Computed values

Within r2SCAN+U, LiCrCl4 (space group Imma) is found to have a separation of the two highest valence bands in the VBM spin channel of 0.22 eV.